Simulation summary

With MACE-MPA-0 (machine-learned potential), we obtain for TaWIr2 [P4/mmm, no. 123] a formation enthalpy of -0.4 eV atom⁻¹. With DFT (r2SCAN), we obtain for Ba2Co2CrF12 [P-1, no. 2] a net spin moment of 0.2 μ_B/atom. Calculations on MgCd5S3Te3 [Pm, no. 6] with r²SCANh yield a calculated band gap of 1.6 eV. With DFT (PBEsol), we obtain for HfWO5 [Pmn2_1, no. 31] (under biaxial strain of -1% in the (010) plane) an E(ε) − E(0) of 4.060 meV atom⁻¹ and a mean in-plane stress σ∥ (positive = tensile) of -4.372 GPa. Calculations on GaP (gallium monophosphide) [Pa-3, no. 205] with GFN1-xTB (tight binding) yield a bulk modulus B0 of 64 GPa. When GaP (cubic, F-43m) is measured, the bulk modulus is 89 GPa. Calculations on ordered In0.4Ga0.6As [I-4m2, no. 119] ([110] axis strained by +2.25%, remaining dimensions unchanged) with MACE-MPA-0 (machine-learned potential) yield a lowest zone-center optical phonon frequency (negative if imaginary) of 48.07 cm^-1. Calculations on ordered Ta0.875Nb0.125 [Im-3m, no. 229] with PET-MAD-S 1.6 (machine-learned potential) yield a formation enthalpy of 0.0 eV atom⁻¹. Calculations on ordered Cd0.5Hg0.5S [P3m1, no. 156] (uniaxial strain ε = -2% along [0001]) with HSE06@PBE yield a calculated band gap of 1.2 eV. Calculations on In4Al2As5Sb [Cm, no. 8] with DFT (LDA) (remark: doubtful: it includes the strain energy of another functional's geometry) yield a formation enthalpy of -0.2 eV atom⁻¹. Calculations on Ga5BN4As2 [P3m1, no. 156] with DFT (PBEsol) yield a formation enthalpy of -0.3 eV atom⁻¹. Calculations on zinc-blende AlAs [F-43m] (at 1 GPa) with DFT (LDA) yield a calculated minimum direct band gap of 2.031 eV. As measured, AlAs (F-43m) at ambient pressure has a smallest direct gap of 3.02 eV (298 K, at zone centre). With PET-MAD-S 1.6 (machine-learned potential), we obtain for LaIr3Si2 [P6/mmm] (at 5 GPa) an atomic volume of 16 Å³/atom. With DFT (r2SCAN), we obtain for CeOTe [F-43m] a calculated band gap of 0.8 eV. With MACE-MPA-0 (machine-learned potential), we obtain for Sr2RuNbO6 [P4/mmm] a second-order elastic constant C44 of 55.47 GPa, a Poisson's ratio (Voigt–Reuss–Hill average) of 0.315, a polycrystalline longitudinal elastic wave velocity vl of 6.425 km/s, a vt (polycrystal) of 3.339 km/s and a ΘD (elastic) of 469.2 K. With r²SCAN+D3(BJ), we obtain for Sn2SSe3 [P-3m1] (+1% biaxial strain in the (0001) plane, other dimensions held) an electron effective mass m* of 0.37 m₀. Calculations on BeZn3S3Se [R3m] with DFT (PBEsol) yield an a of 3.751 angstrom, a cell parameter along the c axis of 36.92 angstrom, a density of 4.212 g cm⁻³ and an avg. NN distance rNN of 2.250 angstrom.